Relaxed structures from a DFT study of the reaction O-H* + AlMe3 → O-AlMe2* + CH4 (first ligand exchange) on α-quartz SiO2(0001) with 9.7 geminal silanols per nm²

They can include metastable forms and reference structures, such as a clean host or a free molecule. Learned potentials proposed many of the starting structures, and made any amorphous part.

A slab (AlC2H33O84Si35), relaxed in r2SCAN+rVV10 with the first 56 atoms held:
155
Lattice="12.8783 0 0 -6.4392 11.153 0 0 0 25" pbc="T T F"
O 4.898 0.035 6
H 0.004 0.703 6.009
O 0.299 1.628 6
H 8.283 2.296 6.009
O 8.578 3.221 6
H 3.683 3.89 6.009
O 3.978 4.815 6
H -0.916 5.483 6.009
O -0.621 6.408 6
H 7.363 7.076 6.009
O 7.658 8.001 6
H 2.764 8.669 6.009
O 3.058 9.595 6
H -1.836 10.263 6.009
H 6.634 0.006 6.192
H 2.035 1.599 6.192
H 10.314 3.192 6.192
H 5.714 4.786 6.192
H 1.115 6.379 6.192
H -3.484 7.972 6.192
H 4.794 9.565 6.192
O 7.541 0.274 6.441
O 2.942 1.867 6.441
O -1.658 3.46 6.441
O 6.621 5.053 6.441
O 2.022 6.647 6.441
O -2.578 8.24 6.441
O 5.701 9.833 6.441
Si 4.106 0.968 7.098
Si -0.493 2.562 7.098
Si 7.786 4.155 7.098
Si 3.187 5.748 7.098
Si -1.413 7.341 7.098
Si 6.866 8.935 7.098
Si 2.267 10.528 7.098
O 9.677 0.513 7.697
O 5.077 2.107 7.697
O 0.478 3.7 7.697
O 8.757 5.293 7.697
O 4.157 6.887 7.697
O -0.442 8.48 7.697
O -5.042 10.073 7.697
O -0.869 1.538 8.291
O 7.41 3.131 8.291
O 2.81 4.724 8.291
O -1.789 6.317 8.291
O 6.49 7.911 8.291
O 1.891 9.504 8.291
O -2.709 11.097 8.291
Si 10.744 0.739 8.89
Si 6.144 2.333 8.89
Si 1.545 3.926 8.89
Si -3.054 5.519 8.89
Si 5.225 7.113 8.89
Si 0.625 8.706 8.89
Si -3.974 10.299 8.89
O 6.608 0.91 9.482
O 2.017 2.506 9.486
O 10.294 4.097 9.48
O 5.693 5.692 9.488
O 1.102 7.285 9.479
O -3.508 8.88 9.491
O 4.785 10.474 9.481
O 10.067 1.573 10.096
O 5.466 3.166 10.096
O 0.865 4.76 10.094
O 9.156 6.353 10.1
O 4.55 7.949 10.095
O -0.054 9.54 10.095
O -4.652 11.135 10.097
Si 1.751 1.477 10.701
Si 10.027 3.068 10.697
Si 5.424 4.66 10.701
Si 0.829 6.256 10.694
Si -3.764 7.846 10.706
Si 4.514 9.444 10.696
Si -0.089 11.034 10.701
O 4.903 0.085 11.392
O 0.305 1.687 11.392
O 8.575 3.275 11.373
O 3.973 4.863 11.381
O -0.624 6.472 11.364
O 7.658 8.03 11.385
O 3.066 9.657 11.372
O 7.503 0.131 11.804
O 2.898 1.711 11.817
O -1.707 3.311 11.813
O 6.568 4.894 11.819
O 1.972 6.489 11.813
O -2.621 8.097 11.823
O 5.667 9.678 11.809
Si 4.192 1.033 12.491
Si -0.41 2.639 12.489
Si 7.866 4.213 12.483
Si 3.264 5.809 12.486
Si -1.307 7.425 12.479
Si 6.942 8.971 12.485
Si 2.356 10.6 12.48
O 9.869 0.547 12.971
O 5.254 2.122 13.012
O 0.65 3.742 12.995
O 8.934 5.314 12.98
O 4.336 6.904 12.985
O -0.23 8.505 12.981
O -4.835 10.034 13.003
O 3.713 0.205 13.802
O -0.866 1.821 13.807
O 7.422 3.387 13.798
O 2.815 4.99 13.805
O -1.775 6.588 13.785
O 6.477 8.173 13.809
O 1.907 9.782 13.79
Si 10.757 0.912 14.277
Si 6.18 2.477 14.298
Si 1.56 4.095 14.294
Si -3.047 5.717 14.266
Si 5.222 7.268 14.293
Si 0.638 8.905 14.308
Si -3.985 10.489 14.29
O 6.919 1.223 14.998
O 2.297 2.835 14.995
O 5.979 6.032 15.01
O 1.403 7.648 15.003
O 5.062 10.813 14.99
O -2.376 4.488 15.067
H -3.629 8.306 15.137
O -3.247 9.235 15.097
H 6.523 0.336 15.161
H 1.858 1.996 15.226
H 10.108 3.603 15.199
H 5.589 5.154 15.2
H 7.944 6.496 15.21
O 8.894 6.714 15.182
H 0.98 6.798 15.226
H 4.646 9.948 15.179
H -5.901 11.148 15.249
O 1.494 0.194 15.279
H 8.872 1.591 15.279
O 9.823 1.807 15.276
H 4.323 3.186 15.335
O 5.272 3.393 15.306
H -0.309 4.8 15.327
O 0.644 4.988 15.31
H 3.334 7.986 15.269
O 4.293 8.171 15.286
O -0.3 9.774 15.271
Al -1.714 9.509 16.319
H 4.056 0.865 16.506
H -1.281 6.968 16.596
C 4.277 0.044 17.196
C -1.619 7.788 17.239
H -2.574 7.474 17.669
H 5.113 0.386 17.814
H -3.029 11.109 17.859
H -0.903 7.84 18.066

A slab (AlC2H33O84Si35), relaxed in r2SCAN+rVV10 with the first 56 atoms held:
155
Lattice="12.8783 0 0 -6.4392 11.153 0 0 0 25" pbc="T T F"
O 4.898 0.035 6
H 0.004 0.703 6.009
O 0.299 1.628 6
H 8.283 2.296 6.009
O 8.578 3.222 6
H 3.683 3.89 6.009
O 3.978 4.815 6
H -0.916 5.483 6.009
O -0.621 6.408 6
H 7.363 7.076 6.009
O 7.658 8.001 6
H 2.764 8.669 6.009
O 3.058 9.595 6
H -1.836 10.263 6.009
H 6.634 0.006 6.192
H 2.035 1.599 6.192
H 10.314 3.192 6.192
H 5.714 4.786 6.192
H 1.115 6.379 6.192
H -3.484 7.972 6.192
H 4.794 9.565 6.192
O 7.541 0.274 6.441
O 2.942 1.867 6.441
O -1.658 3.46 6.441
O 6.621 5.054 6.441
O 2.022 6.647 6.441
O -2.578 8.24 6.441
O 5.701 9.833 6.441
Si 4.106 0.968 7.098
Si -0.493 2.562 7.098
Si 7.786 4.155 7.098
Si 3.186 5.748 7.098
Si -1.413 7.342 7.098
Si 6.866 8.935 7.098
Si 2.267 10.528 7.098
O 9.677 0.514 7.697
O 5.077 2.107 7.697
O 0.478 3.7 7.697
O 8.757 5.293 7.697
O 4.157 6.887 7.697
O -0.442 8.48 7.697
O -5.042 10.073 7.697
O -0.869 1.538 8.291
O 7.41 3.131 8.291
O 2.81 4.724 8.291
O -1.789 6.317 8.291
O 6.49 7.911 8.291
O 1.891 9.504 8.291
O -2.709 11.097 8.291
Si 10.744 0.739 8.89
Si 6.144 2.333 8.89
Si 1.545 3.926 8.89
Si -3.054 5.519 8.89
Si 5.224 7.113 8.89
Si 0.625 8.706 8.89
Si -3.974 10.299 8.89
O 6.618 0.915 9.489
O 2.012 2.502 9.479
O 10.287 4.098 9.488
O 5.701 5.694 9.482
O 1.097 7.285 9.481
O -3.495 8.88 9.483
O 4.775 10.472 9.486
O 10.069 1.575 10.099
O 5.466 3.171 10.095
O 0.876 4.761 10.1
O 9.147 6.354 10.096
O 4.545 7.948 10.095
O -0.048 9.539 10.097
O -4.662 11.129 10.092
Si 1.733 1.471 10.69
Si 10.029 3.068 10.705
Si 5.433 4.667 10.699
Si 0.84 6.258 10.702
Si -3.77 7.849 10.696
Si 4.509 9.442 10.703
Si -0.089 11.032 10.699
O 4.888 0.075 11.361
O 0.284 1.68 11.369
O 8.582 3.265 11.4
O 3.989 4.884 11.386
O -0.612 6.46 11.38
O 7.657 8.061 11.366
O 3.058 9.657 11.382
O 7.485 0.117 11.827
O 2.878 1.703 11.809
O -1.701 3.318 11.815
O 6.584 4.901 11.81
O 1.988 6.508 11.812
O -2.626 8.08 11.815
O 5.654 9.682 11.818
Si 4.172 1.012 12.463
Si -0.407 2.629 12.482
Si 7.864 4.213 12.496
Si 3.289 5.84 12.491
Si -1.328 7.401 12.483
Si 6.95 8.995 12.484
Si 2.348 10.59 12.495
O 9.848 0.537 13.009
O 5.243 2.116 12.957
O 0.681 3.708 12.983
O 8.931 5.294 13.025
O 4.351 6.934 13.002
O -0.266 8.502 12.989
O -4.856 10.095 12.983
O 3.743 0.201 13.791
O -0.863 1.81 13.797
O 7.377 3.381 13.801
O 2.823 5.002 13.793
O -1.778 6.573 13.796
O 6.519 8.163 13.794
O 1.891 9.759 13.804
Si 6.159 2.43 14.244
Si 10.774 0.898 14.293
Si 1.592 4.078 14.272
Si -3.026 5.677 14.304
Si 5.267 7.265 14.314
Si 0.643 8.851 14.286
Si -3.952 10.452 14.279
O 2.385 2.825 14.947
O 6.877 1.201 14.989
O -2.281 4.438 15.028
O 1.373 7.6 15.002
O -3.213 9.21 15.003
O 5.082 10.81 15.003
O 5.897 6.008 15.056
H 6.48 0.322 15.172
H 1.971 1.963 15.163
H 4.162 3.091 15.152
H 10.192 3.571 15.226
H 0.963 6.739 15.206
H -3.616 8.335 15.183
H 4.69 9.924 15.171
H 0.619 0.03 15.283
O 1.575 0.219 15.278
H 8.915 1.597 15.339
O 9.862 1.807 15.304
O 5.132 3.266 15.267
H -0.301 4.73 15.29
O 0.654 4.925 15.304
H 7.979 6.405 15.299
O 8.933 6.602 15.292
H 3.41 8.009 15.331
O 4.354 8.234 15.28
H -1.239 9.555 15.286
O -0.286 9.756 15.288
Al 5.552 4.825 16.33
H 7.972 3.894 16.507
H 3.081 5.542 16.65
C 7.217 4.278 17.203
C 3.894 5.189 17.294
H 7.697 5.101 17.742
H 3.512 4.315 17.83
H 7.043 3.485 17.937
H 4.045 5.97 18.046

A slab (AlC2H33O84Si35), relaxed in r2SCAN+rVV10 with the first 56 atoms held:
155
Lattice="12.8783 0 0 -6.4392 11.153 0 0 0 25" pbc="T T F"
O 4.898 0.035 6
H 0.004 0.703 6.009
O 0.299 1.628 6
H 8.283 2.296 6.009
O 8.578 3.221 6
H 3.683 3.89 6.009
O 3.978 4.815 6
H -0.916 5.483 6.009
O -0.621 6.408 6
H 7.363 7.076 6.009
O 7.658 8.001 6
H 2.764 8.669 6.009
O 3.058 9.595 6
H -1.836 10.263 6.009
H 6.634 0.006 6.192
H 2.035 1.599 6.192
H 10.314 3.192 6.192
H 5.714 4.786 6.192
H 1.115 6.379 6.192
H -3.484 7.972 6.192
H 4.794 9.565 6.192
O 7.541 0.274 6.441
O 2.942 1.867 6.441
O -1.658 3.46 6.441
O 6.621 5.053 6.441
O 2.022 6.647 6.441
O -2.578 8.24 6.441
O 5.701 9.833 6.441
Si 4.106 0.968 7.098
Si -0.493 2.562 7.098
Si 7.786 4.155 7.098
Si 3.187 5.748 7.098
Si -1.413 7.341 7.098
Si 6.866 8.935 7.098
Si 2.267 10.528 7.098
O 9.677 0.513 7.697
O 5.077 2.107 7.697
O 0.478 3.7 7.697
O 8.757 5.293 7.697
O 4.157 6.887 7.697
O -0.442 8.48 7.697
O -5.042 10.073 7.697
O -0.869 1.538 8.291
O 7.41 3.131 8.291
O 2.81 4.724 8.291
O -1.789 6.317 8.291
O 6.49 7.911 8.291
O 1.891 9.504 8.291
O -2.709 11.097 8.291
Si 10.744 0.739 8.89
Si 6.144 2.333 8.89
Si 1.545 3.926 8.89
Si -3.054 5.519 8.89
Si 5.225 7.113 8.89
Si 0.625 8.706 8.89
Si -3.974 10.299 8.89
O 6.617 0.92 9.501
O 2.01 2.502 9.482
O 10.298 4.1 9.484
O 5.694 5.696 9.493
O 1.104 7.284 9.476
O -3.467 8.877 9.455
O 4.783 10.483 9.511
O 10.055 1.579 10.089
O 5.459 3.181 10.093
O 0.859 4.761 10.091
O 9.14 6.348 10.09
O 4.541 7.948 10.091
O -0.054 9.542 10.092
O -4.651 11.122 10.101
Si 1.737 1.469 10.694
Si 10.026 3.07 10.696
Si 5.416 4.672 10.711
Si 0.806 6.258 10.687
Si -3.779 7.853 10.661
Si 4.49 9.436 10.71
Si -0.098 11.031 10.708
O -0.657 6.489 11.332
O 7.622 8.094 11.255
O 4.879 0.082 11.364
O 0.278 1.661 11.359
O 8.579 3.294 11.383
O 3.982 4.919 11.416
O 3.027 9.639 11.36
O 7.474 0.107 11.839
O 2.878 1.711 11.812
O -1.71 3.301 11.815
O 6.562 4.907 11.833
O 1.925 6.49 11.828
O -2.686 8.072 11.829
O 5.606 9.633 11.871
Si 6.937 8.931 12.449
Si 4.167 1.013 12.479
Si -0.42 2.6 12.478
Si 7.863 4.224 12.491
Si 3.218 5.831 12.519
Si -1.357 7.416 12.459
Si 2.324 10.548 12.501
O 9.843 0.476 13.018
O 5.244 2.1 12.99
O 0.665 3.68 12.977
O 8.905 5.33 13.031
O -0.331 8.548 12.953
O -4.897 10.012 13.024
O 4.226 6.971 13.061
O 6.558 7.933 13.668
O 3.7 0.177 13.777
O -0.876 1.768 13.782
O 7.4 3.392 13.799
O 2.78 4.973 13.812
O -1.759 6.547 13.765
O 1.871 9.693 13.789
Si 10.772 0.847 14.295
Si 6.147 2.485 14.277
Si 1.552 4.035 14.29
Si -2.993 5.647 14.283
Si 5.192 7.339 14.292
Si 0.583 8.839 14.272
Si -3.973 10.42 14.293
O 2.34 2.792 14.969
O -2.274 4.367 14.956
O 1.177 7.535 14.98
O -3.201 9.203 15.025
O 5.098 10.78 15.017
O 6.851 1.26 15.05
H 10.193 3.496 15.139
H 6.473 0.361 15.173
H 1.929 1.933 15.191
H 4.26 3.227 15.248
O 5.212 3.449 15.227
H 5.429 5.079 15.173
H 0.74 6.685 15.152
H -3.573 8.322 15.223
O -0.303 9.817 15.248
O 1.542 0.173 15.291
H 8.9 1.569 15.307
O 9.852 1.766 15.295
H -0.365 4.634 15.278
O 0.583 4.855 15.314
O 5.622 6.053 15.283
H -1.254 9.612 15.291
H 4.746 9.884 15.255
H -5.856 11.142 15.28
O 9.053 6.566 15.358
H 8.128 6.351 15.52
O 4.591 8.241 15.471
H 2.62 6.003 16.846
Al 4.926 7.108 16.862
H 7.244 8.175 17.23
C 3.426 6.107 17.576
H 3.727 5.099 17.882
C 6.511 7.655 17.857
H 7.026 6.811 18.325
H 2.992 6.579 18.462
H 6.261 8.346 18.668
